{"formula": "InGaZnO4 (amorphous, low density, 5.53 g/cm³)", "case": "H atom (neighbours In at 1.82 Å (which has 4 O), In at 1.95 Å (5 O); nearest O at 2.85 and 2.93 Å) at an O vacancy holding one H (charge +1; as H on metal; the missing O was bonded to 2 In and 1 Ga; nearest metals In at 2.1 Å, In at 2.2 Å, Ga at 2.9 Å, Zn at 3.8 Å and Zn at 4.1 Å)", "xc": "r2SCAN", "remark": "such values missed their lab check, which had only other elements; a learned potential made the glass", "²H QCC (C_Q) [MHz]": 0.066, "asymmetry parameter η of the electric field gradient tensor": 0.17}